Computed values

the reaction SiF2I2* → SiFI2* + F* on Si-terminated MnP-type RhSi(011) (axes b < a < c) by rev-vdW-DF2 (remark: not checked against measurements) -> reaction energy (each species adsorbed separately) -1.37 eV
Ti(OiPr)4 adsorbed on fluorinated β-Ga2O3(010), with 2.9 terminal F and 8.7 bridging F per nm², adsorbed as the whole molecule, 0.49 per square nanometre by HSE06-D3//r2SCAN+rVV10 (remark: not checked against measurements; the surface is metastable, as it has a lower form) -> adsorption energy (negative if bound) -3.16 eV